First-principles data

| crystal | symmetry | method | softest optical mode frequency at q = 0 (negative if unstable) [cm^-1] |
|---|---|---|---|
| tetragonal intermetallic Nb2FeNi9 | P4/mmm, tetragonal | MACE-MPA-0 (machine-learned potential) | 96.97 |
| IAtCl2 | P-1 | rVV10 | 34.27 |